Calculated properties

compound  symmetry  system  theory  remark  result
NiAs-type AlAs  -  -  HSE06  -  D(E) averaged from about 0.4 eV below to about 0.4 eV above EF 0.158 states/eV per atom
Co6TiSi4  No. 187  -  r²SCAN  -  D(E) averaged from about 0.4 eV below to about 0.4 eV above EF 0.689 states/eV per atom
Pd2Au5Ag  No. 55  Cu_{Au} (site 1 of 3), 1/20 substitution  HSE06  -  D(E) averaged from about 0.4 eV below to about 0.4 eV above EF 0.233 states/eV per atom
Y8GaGe3Te4  No. 166  -  BEEF-vdW  -  D(E) averaged from about 0.4 eV below to about 0.4 eV above EF 0.443 states/eV per atom
FeCo3Al2  No. 123  neutral V_{Fe}, supercell of 24 atoms  PBEsol  -  D(E) averaged from about 0.4 eV below to about 0.4 eV above EF 0.679 states/eV per atom; spin polarisation near the Fermi level -9.83 %; total magnetization of the cell 14.14 Bohr magnetons; largest atomic spin magnetic moment 2.794 Bohr magnetons
Zr6FeZn  No. 12  neutral V_{Zr} (12-fold site), supercell of 32 atoms  HISS  -  D(E) averaged from about 0.4 eV below to about 0.4 eV above EF 0.680 states/eV per atom; spin polarisation near the Fermi level -3.56 %; total magnetization of the cell 4.562 Bohr magnetons; largest atomic spin magnetic moment 2.946 Bohr magnetons
YPt2Ge  No. 62  -  BLYP  -  D(E) averaged from about 0.4 eV below to about 0.4 eV above EF 0.360 states/eV per atom
Ba4Cu3O6Se  No. 229  neutral Ar_{i}, supercell of 28 atoms  r2SCAN+rVV10  -  D(E) averaged from about 0.4 eV below to about 0.4 eV above EF 0.164 states/eV per atom
ThSi2-type YSi2  No. 141  Sr_{Y}, 1/10 substitution  PBEsol+SOC  -  D(E) averaged from about 0.4 eV below to about 0.4 eV above EF 0.430 states/eV per atom
Au3Cu2Ge  P4/mmm  Sb substituting for Ge, 1 in 4  r2SCAN+SOC  doubtful  D(E) averaged from about 0.4 eV below to about 0.4 eV above EF 0.333 states/eV per atom
Co2PtPd  P4/mmm  -  r²SCAN  -  D(E) averaged from about 0.4 eV below to about 0.4 eV above EF 0.866 states/eV per atom; spin polarisation near the Fermi level -67.06 %; largest atomic spin magnetic moment 2.122 Bohr magnetons
Mg3RhPt2In3  No. 157  neutral In_{Pt}, supercell of 54 atoms  SCAN+rVV10  -  D(E) averaged from about 0.4 eV below to about 0.4 eV above EF 0.383 states/eV per atom